Simulation summary

| Formula | Symmetry | Method | Remark | Formation energy per atom [eV atom⁻¹] |
|---|---|---|---|---|
| Y2ScInN4 | Pmm2 | revTPSS | doubtful: it includes the strain energy of another functional's geometry | -1.32 |
| tetragonal SnIn₄Cu₃ | P4mm | rSCAN | doubtful: it includes the strain energy of another functional's geometry | 0.12 |
| hexagonal BaSb | P6̄m2 | PBEsol | - | -0.99 |
| PbRh2S6 | P-31m | PBEsol | - | -0.30 |
| tetragonal Al₃Co₃NbTa | P4mm | r²SCAN | - | -0.16 |
| cubic MoTa₂Ti | Fm3̄m | WC | doubtful: it includes the strain energy of another functional's geometry | -0.04 |
| Ag2C2N2SeS | Pm | PBEsol+D3(BJ) | doubtful: it includes the strain energy of another functional's geometry | 0.39 |
| tetragonal MgPb₄SeTe₄ | I4/mmm | WC | - | -0.50 |
| trigonal RhCaO₆Br | P312 | HSE06 | - | -0.82 |
| trigonal Ga₂Al₄AsBi₅ | P3m1 | r²SCAN | - | -0.07 |
| cubic RuMo₇ | Im3̄m | r²SCAN | - | 0.07 |
| B2Al4N3As3 | Cm | r²SCAN | - | -0.43 |
| monoclinic ZrCdSi₂O₇ | C2 | MACE-MPA-0 (machine-learned potential) | - | -2.81 |
| tetragonal Pd₄CdSr₂Sb₃ | P4̄m2 | revTPSS | doubtful: it includes the strain energy of another functional's geometry | -0.73 |
| tetragonal Mn₂SmGe₂ | I4/mmm | PBEsol | - | -0.42 |
| rhombohedral In₃ScSr₂O₈ | R3̄m | PBEsol | - | -2.33 |